Formula & Symmetry & Functional & Result & experimental value \\
\hline
Sr2PBr & R-3m & HSEsol & calculated least direct gap 2.29 eV; density 3.85 g/cm³; energy above competing phases -51 meV/atom & - \\
(POCl3)(Cl2) & Cm & r²SCAN+D4 & net magnetic moment 0.00 μB per atom & - \\
SiCH6Br2 & Cm, No. 8 & r²SCAN+D4 & formation energy -0.21 eV per atom & - \\
FeMoO(PO4) & Imma & r²SCAN+U & spin polarisation of a current along its best direction 0.0 %; largest altermagnetic splitting 0.00 eV; mean altermagnetic splitting 0.000 eV; lead of the best altermagnetic order over the best other -1.2 meV per magnetic atom & - \\
AsCl3MnNa4 & P4/nmm, No. 129 & PBE & largest atomic moment 3.40 μB; magnetisation 0.00 T; lead of parallel spins over the best other order -431 meV per magnetic atom & - \\
LaGe (lanthanum monogermanide) & Cmcm, No. 63 & r2SCAN & bulk modulus 65 GPa & - \\
Li2SiP2 & Cc & HSE06 & calculated least direct gap 2.37 eV; density 2.02 g/cm³ & - \\
AlIrS3 & R3c, No. 161 & r2SCAN & volume 16.8 Å³ per atom & - \\
CaSiF6 (calcium fluorosilicate) & Fm-3m, No. 225 & PBE0 & formation energy -3.68 eV per atom & CaSiF6 (tetragonal): formation enthalpy -2824 kJ/mol, or -3.659 eV/atom (298.15 K) \\
TlPF6 (thallium(I) hexafluorophosphate) & Pa-3, No. 205 & r2SCAN & formation energy -2.71 eV per atom & - \\
N2SrZr & R-3m, No. 166 & the RPA on formation and cohesion (on PBEsol's orbitals) & cohesive energy by the RPA 5.72 eV per atom & - \\
CrF6Hg3O2 & R-3m, No. 166 & r²SCAN+U+rVV10 & formation energy -1.75 eV per atom & - \\
WO3 (tungsten(VI) oxide) & P6mm, No. 183 & HSE06 & calculated band gap 3.69 eV & WO3 (phase not stated): band gap 2.8 eV (orthorhombic) \\
Na4O5U & I4/m, No. 87 & HSE06 & calculated band gap 4.09 eV & - \\
Cs3AsO4 (cesium orthoarsenate) & I-42m, No. 121 & PBE & density 4.38 g/cm³; energy above competing phases 52 meV/atom; cohesive energy 3.82 eV/atom & - \\
Lu5Mg24 & I-43m, No. 217 & r2SCAN & largest atomic moment 0.12 μB; magnetisation 0.01 T; size of the spin polarisation at Fermi level 9 % & - \\